- HgGeSb2 (I-42d), (110) surface, 9.0 Å film: GAM electron affinity χ 4.36 eV
- In3N2P (Imm2), (100) surface, 7.4 Å film: DFT (PBEsol) electron affinity χ 4.48 eV
- KNO2 (P2_1/c, #14), (0 1 0) surface plane, 9.5 Å thick: DFT (r2SCAN) electron affinity χ 2.65 eV
- BeCN2 (I-42d), (110) surface, 10.9 Å film: HSEsol electron affinity χ 1.70 eV
- In2AlNAs2 (I-4m2, #119), (1 0 0) surface plane, 7.9 Å thick: r2SCAN+D3(BJ) electron affinity χ 4.65 eV
- CsCdTlCl6 (P312, #149), (11-20) surface plane, 6.8 Å thick: HISS electron affinity χ 4.69 eV
- CoC4N2H4Cl2, atomically thin sheet: DFT (r2SCAN) electron affinity χ 4.17 eV
- rutile MgF2 (P42/mnm), (100) surface, 13.9 Å film: HSE12 electron affinity χ 2.28 eV
- perovskite CaPbO3, (1 0 0) surface plane, 5.9 Å thick: DFT (r2SCAN) electron affinity χ 4.61 eV
- AgGaTe2 (P2_1/c, #14), (1 0 0) surface plane, 7.6 Å thick: DFT (PBEsol) electron affinity χ 3.74 eV
- CuV2F12 (P-1, #2), atomically thin sheet, 2-layer stack: DFT (LDA) electron affinity χ 7.86 eV
- InAlPAs (Pmm2, #25), (0 1 0) surface plane, 10.2 Å thick: DFT (LDA) electron affinity χ 4.36 eV
- PbSnTe2 (Amm2, #38), atomically thin sheet, 1-layer slab: DFT (PBEsol) (remark: doubtful) electron affinity χ 3.32 eV
- InGaAl3Sb5 (Imm2, #44), (0 1 0) surface plane, 6.6 Å thick: hybrid DFT (HSE06) electron affinity χ 4.62 eV
- Mg2CdTe3 (Cc), (010) surface, 13.7 Å film: hybrid DFT (HSE06) electron affinity χ 3.37 eV
- Ga3NPSb (Cm, #8), (0 1 0) surface plane, 5.6 Å thick: DFT (PBEsol) electron affinity χ 4.61 eV